[r²SCAN+rVV10] atomic O adsorbed on hydroxylated monoclinic HfO2(001), with 7.6 bridging OH per nm², coverage 0.95 per nm²: shortest adsorbate–surface O–Hf distance = 2.07 Å, minimum O–O bond length, adsorbate to surface = 1.49 Å, closest H···O hydrogen-bonding contact, surface O-H as donor = 1.78 Å